Computed values

When Pd in place of Ni at the interface of NiSi(001) on Si(001) (1.12×10¹⁴ per cm²) is calculated with HSE06 hybrid DFT (remark: an idealized interface; the same calculation in r2SCAN failed its lab check), the change in n-type Schottky barrier height (doped − undoped) is -0.02 eV. When chlorine interstitial at the NiSi(001)/Si(001) interface (1.12 × 10¹⁴ atoms per square centimeter) is calculated with r2SCAN meta-GGA (remark: another sort of site lies lower; an idealized interface; this method failed its lab check), the change in n-type Schottky barrier height (doped − undoped) is -0.13 eV.